According to r2SCAN+D3(BJ)+SOC, Ti₂NbMoN₂ in Imm2 has an enthalpy of formation of -1.06 eV per atom.
According to PET-MAD-S 1.6 (machine-learned potential), W₇Ir in Pm3̄ has a GH of 123.4 GPa, a Hill-averaged Young's modulus of 319.2 GPa, a C11 of 475.9 GPa, a C12 of 147.4 GPa, a C44 of 101.8 GPa and a polycrystalline Poisson's ratio ν (Hill average) of 0.293.
According to r²SCAN, ordered HfS₀.₂₅Se₁.₇₅ in P3m1 has a hole conductivity effective mass (directional harmonic mean) of 0.289 m_0.
At the AM05 level, LaIrGa₃ in I4mm shows a density of states within about 0.2 eV of the Fermi energy of 0.589 states/eV per atom.
According to HSEsol, ScTiCu₄In₂ in P4/mmm has a calculated band-gap energy of 0.00 eV.
At the GGA-PBEsol level, ZrSn3O8 in Immm shows a mean atomic volume of 12.4 Å3/atom.
According to PBEsol on HSE06 bands + spin-orbit coupling, ScGa2AlN4 in Pmm2 (+2% uniaxial strain along [100]) has a 300 K electron mobility averaged over x, y and z of 861.2 cm2/V·s, an electron mobility along the stress direction at 300 K of 1004 cm2/V·s and an electron mobility μe at 300 K averaged over directions normal to the stress axis of 789.9 cm2/V·s.
According to GGA-PBEsol, D022 VNi₃ (+1.6% uniaxial strain along [001], other dimensions held) has a density of states within about 0.2 eV of the Fermi energy of 0.688 states/eV per atom, a mean Fermi velocity ⟨vF⟩ of 2.687 10⁵ m/s, an energy difference ΔE with respect to the unstrained lattice of 3.038 meV atom⁻¹ and a uniaxial normal stress (compression negative) of 5.415 GPa.
At the GGA-PBEsol level, CrRu₂Ga in Fm3̄m (on the lattice of CrMn2Ga) shows a density of states within about 0.2 eV of the Fermi energy of 0.728 states/eV per atom, a mean Fermi velocity ⟨vF⟩ of 2.264 10⁵ m/s, a spin polarisation in the vicinity of the Fermi level of 79.87 % and a maximum atom-resolved spin moment of 1.102 Bohr magnetons.
According to LDA, 4H hexagonal Ag (+2% biaxial strain in the (0001) plane) has a lowest zone-center optical phonon frequency (negative if imaginary) of 59.94 cm^-1.
At the SOGGA11 level, V₂AuCu in P4mm (remark: without LO-TO splitting) shows a highest Γ-point phonon frequency of 238 cm^-1.
At the r²SCAN level, SrCdF₄ in I4₁/a shows a C33 of 91.24 GPa, a C44 of 26.64 GPa, a polycrystalline Poisson's ratio ν (Hill average) of 0.296, a longitudinal acoustic velocity (polycrystalline average) of 4.340 km/s, a polycrystalline transverse sound velocity of 2.336 km/s and a Debye characteristic temperature from elastic data of 318.0 K.
According to GGA-PBEsol, PtZnF₄ in I4̄ (remark: doubtful; without LO-TO splitting) has a highest Γ-point phonon frequency of 594 cm^-1.
At the MACE-MPA-0 (machine-learned potential) level, TiNbMoSi₆ in P2 shows a GH of 145.2 GPa, a Hill-averaged Young's modulus of 356.5 GPa, a polycrystalline Poisson's ratio ν (Hill average) of 0.228, a longitudinal acoustic velocity (polycrystalline average) of 8.809 km/s, a polycrystalline transverse sound velocity of 5.229 km/s and a Debye characteristic temperature from elastic data of 713.9 K.
At the SevenNet-l3i5 (machine-learned potential) level, CrPd2Ni3P3 in Amm2 shows a GH of 31.37 GPa, a Hill-averaged Young's modulus of 89.35 GPa, a maximum zone-centre phonon frequency ω_max of the modelled cell of 360.1 cm^-1, an enthalpy of mixing ΔH_mix from the P6̄2m end members PdNiP and CrNiP of 4.380 meV atom⁻¹, a polycrystalline Poisson's ratio ν (Hill average) of 0.424 and a longitudinal acoustic velocity (polycrystalline average) of 5.415 km/s.
According to r²SCAN, ZnGa₂S₂Te₂ in P1 has a low-frequency dielectric constant of 10.5.